When the H_i-Vac_In complex in cubic InP in F-43m (charge state -2, C_3v symmetry) is calculated with RPBE at r2SCAN's lattice, the H-P bond distance at the defect in the 64-site cell with one k-point is 1.425 angstrom.